Calculated properties

formula, symmetry, theory, volume [Å³ per atom]
AlPdSb, "F-43m, No. 216", optPBE-vdW, 20.9